Calculated properties

At the DFT-HSE06 level, chromium at the zirconium position (Cr_Zr) in monoclinic ZrO2 (P2_1/c) (charge -2, spin 2, about C1 symmetry, nucleus: Zr with 7 O at 2.05 to 2.32 Å, 3.52 Å from the atom with the most spin) (remark: hardly checked against measurements for such a metal; the isotropic part is numerically unsure by about 3 MHz; the isotropic part lacks core polarization) shows an isotropic ⁹¹Zr hyperfine coupling a of -0.92 MHz.